First-principles data

| formula | symmetry | case | functional | remark | result |
|---|---|---|---|---|---|
| tetragonal (P42/nmc) HfO2 with Ce on 18.8% of the cation sites | - | stress-free, one quasi-random Hf26Ce6O64 cell | r2SCAN+rVV10 | the tetragonal cell is distorted, and is tetragonal only on average | shortest cell edge in the pseudocubic setting 5.145 angstrom; median of the three pseudocubic lattice parameters 5.147 angstrom; longest pseudocubic axis 5.209 angstrom |
| gaseous Zn(SH) | - | name: (sulfanyl)zinc | CCSD(T)//ωB97X-D3(BJ) | not checked against measurements | vertical IP 8.17 eV; adiabatic IP 8.12 eV; vertical electron affinity EA_v 1.61 eV; adiabatic electron affinity (AEA) 1.78 eV; vertical detachment energy (VDE) of the anion 2.05 eV |
| NiCl2 (10-14) with one NiCl2 unit added | - | reaction Ni(PMe3)* + 2 Cl* → NiCl2(PMe3)(g) at the added Ni atom (originally bonded to 4 Cl), surface unit cell of 1.44 nm² | rev-vdW-DF2//r2SCAN+rVV10 | not checked against measurements; a structure isn't fully relaxed; another spin state is close in energy | energy required for desorption of the etch product 1.29 eV |
| cyclo[C(CH2CH3)(SiCl2)CHCHCHCH] ring on Ni-terminated Ni2Si(100), δ phase, axes ordered b < a < c | - | - | rev-vdW-DF2 | this method missed its lab check | energy of formation from CH4(g), SiH4(g), HCl(g) and H2(g) 2.60 eV |
| amorphous HfO2 film surface with an areal OH density of 6.7/nm² | - | reaction Hf(NMe2)4 → HfC8H24N4(H)* (in which the surface's O-H bond parts, with what it took from the surface in brackets; Hf(NMe2)4 = tetrakis(dimethylamido)hafnium) at a full inhibitor layer of trichloro(propyl)silane (bound by Si(nPr)Cl3 + H* → SiC3H7Cl2* + HCl; 2.5 per nm²), less one molecule per cell,, 1.19 nm² surface unit cell | rev-vdW-DF2//r2SCAN+rVV10 | not checked against measurements; one patch of a glass that a learned potential made | apparent activation energy relative to the separated reactants -0.65 eV; activation barrier from the adsorbed state 0.17 eV; change in transition-state energy due to the inhibitor (inhibited − uninhibited, most favorable site on each) 1.22 eV |
| diamond cubic Si | Fd-3m | Fe on Si's site, charge +1, spin 3/2, about Cs symmetry, nucleus: Si with 3 Si at 2.33 to 2.37 Å and 1 Fe at 2.36 Å, 2.36 Å from the atom with the most spin | r2SCAN on HSE06 geometries | not fully relaxed; another electronic state than HSE06's; may be spin-contaminated; sensitive to the k-mesh; the isotropic part lacks core polarization | A_iso(²⁹Si) -5.00 MHz; anisotropic ²⁹Si hyperfine constant b (A∥ = a + 2b) -4.93 MHz |
| a free-standing (110) film of 8 cation layers cut from cubic (fluorite, Fm-3m) CeO2 | - | with 1 H2O taken up on each face per 42 Å² cell | r2SCAN+rVV10 | not checked against measurements; sensitive to the arrangement of H | size of the vacuum-level shift from one face to the other 0.04 eV; ionisation energy minus that of the adsorbate-free film (taken from the bulk valence band edge, mean of both sides) 0.87 eV |
| the gas-phase dissociative electron attachment e⁻ + BiBr3 → BiBr2⁻ + Br | - | - | CCSD(T)//ωB97X-D3(BJ) | not checked against measurements | thermochemical threshold Eth(0 K) -0.04 eV |
| reaction CH4* → CH3* + H* on Ru/Si-terminated CsCl-type RuSi(110) | - | - | rev-vdW-DF2 | this method missed its lab check | intrinsic activation energy of the surface step, from the adsorbed reactant 1.00 eV; energy of the activated complex relative to the reactant in the gas phase 0.88 eV |
| bare wurtzite ZnO(10-10) | - | ordered monolayer of the thiol C4H10S (R-SH → RS* + H*, R = butyl, H* on a surface anion), 4.47 molecules per nm², 3 per cell | rev-vdW-DF2 | this kind of calculation missed its lab check; such tilts were far too large | mean tilt angle θ of the tails relative to the surface normal 35.3 ° |
| amorphous SiO2 film surface with an areal OH density of 4.1/nm² | - | MoCl5 adsorbed on a full inhibitor layer of butanoic acid (bound by nPrCOOH + OH* → C4H7O2* + H2O; 3.4 per nm²), less one molecule per cell,, 1.45 nm² surface unit cell, gas-phase pressure of 10 Pa | transition-state theory on HSE06-D3(BJ)//r2SCAN+rVV10 | not checked against measurements; one patch of a glass that a learned potential made; the slab has a lower form; with estimated vibrations | lg θeq for molecular adsorption at 400 °C, with no reactions considered -5.1 |
| lithium tantalate (LiTaO3) | R3c | LiNbO3 structure, (10-10) biaxial tension, equal in-plane strains, zero out-of-plane normal stress | DFT (r2SCAN) | - | small-strain biaxial modulus 314 GPa |
| iridium interstitial in hydrogenated SiCN glass, 39 at.% hydrogen | - | in charge state +1, EF = (E_VBM + E_CBM)/2, averaged over the most favourable site per cell | HSE06 on r2SCAN geometries | not checked against measurements; the glass is a bond-switching model; the glass settled further in some cells | formation energy with μ_Ir set to the energy of an isolated Ir atom -4.54 eV |
| bismuth-doped ZrO2 in the polar Pca2_1 phase, Bi on 6.25% of cation sites with compensating V_O on 1.56% of O sites | - | fully relaxed Zr30Bi2O63 supercell, one special quasi-random structure | DFT (LDA) | not checked against measurements | K_VRH 208 GPa; shear modulus G (VRH) 100 GPa |
| (Mg, Zr)-codoped w-AlN with Mg on 8.33% and Zr on 8.33% of cation sites | - | fully relaxed Al40Mg4Zr4N48 supercell, one special quasi-random structure | r2SCAN+rVV10 | - | effective coordination number around N 3.9; average first-shell bond length of N 1.915 angstrom |
| elementary step AlHBr2* + * → AlBr2* + H* on W(110) | - | - | harmonic transition-state theory on RPBE//rev-vdW-DF2 | a bond is so stretched that an adsorbate may be little more than its pieces | log10 of the backward rate constant in site⁻¹ s⁻¹ at 300 °C and unit coverages 7.5 |
| Rh(CH2CHCH2)(CO)2* → Rh(CH2CCH2)(CO)2* + H* step on the Si-terminated RhSi(011) slab (MnP prototype, axes b < a < c) | - | - | RPBE//rev-vdW-DF2 | the barrier may be too low, as DFT didn't follow the whole path | intrinsic activation energy of the surface step, from the adsorbed reactant 1.72 eV; energy of the activated complex relative to the reactant in the gas phase 0.68 eV |
| gaseous tricarbonyl(1,3-cyclohexadiene)ruthenium (Ru(chd)(CO)3) | - | C atom (bonded to O and Ru; one of 3 alike), in the isolated-molecule limit | r2SCAN+rVV10 | - | C–O bond length 1.15 angstrom; C–Ru bond length 1.91 angstrom |
| formation of the PH2PH⁺/H⁻ ion pair in electron collisions with free P2H4 molecules | - | parent molecule: diphosphane | r2SCAN-D4//ωB97X-D3(BJ) | not checked against measurements | thermochemical threshold Eth(0 K) 10.52 eV |
| aqueous speciation reaction [Zr(OH)4(H2O)2] + C4H6O6 = [Zr(C4H3O6)(OH)(H2O)4] + H2O | - | ligand, in any protonation state: L-tartrate | ωB97M-V/SMD//B3LYP-D4 with 12 explicit outer waters | not checked against measurements, and ωB97M-V/SMD's mean absolute error on binding constants is 1.8 log units | log10(Keq) at T = 25 °C 12.1; ΔrG° at 25 °C -69.3 kJ mol⁻¹ |
| second intermediate in the aqueous cleavage of the Ti-O bond of Ti(OH)3-OTi(OH)3 (a cluster model of TiO2) by two HF | - | 3 further explicit waters, etchant at 1 mol/L, its parts already together, a path on which the metal first binds the new group; at this point: with the bond whole and a new group other than water on the metal | B3LYP-D4/C-PCM | - | Ti(central)–O(leaving) bond length 1.790 angstrom; length of the new Ti-F bond 1.825 angstrom; ∠(new ligand–central atom–leaving group) 122 ° |
| slab model of the orthorhombic Pca21 ZrO2 (010) surface (free-standing, 2 cation layers) | - | polar axis along c, 2 H2O adsorbed on each surface per 27 Å² cell | one-shot HSE06 on r2SCAN+rVV10 orbitals and geometries | not checked against measurements | total energy referenced to the bulk monoclinic (P21/c) crystal and isolated H2O molecules at T = 0 K 45.8 meV per cation; bulk energy of the parent phase with respect to monoclinic P21/c bulk 62.4 meV per cation |
| InGaZnO4 (amorphous, quench rate = 3 K/ps) | - | Ga atom (bonded to 4 O; 3.72 Å from the defect) at an O vacancy (charge 0; the missing O was bonded to 1 Ga and 2 Zn; nearest metals Ga at 1.4 Å, Zn at 1.8 Å, Zn at 1.9 Å, Ga at 2.9 Å and Ga at 3.0 Å) | DFT (r2SCAN) | such values missed their lab check; a learned potential made the glass | C_Q(⁷¹Ga) -10.2 MHz; asymmetry ηQ of the quadrupole coupling tensor 0.63 |
| gas-phase dissociative electron attachment e⁻ + Si(nPr)(OMe) → Si(nPr) + OCH3⁻ | - | - | r2SCAN-D4//ωB97X-D3(BJ) | not checked against measurements | thermochemical threshold Eth(0 K) 3.04 eV |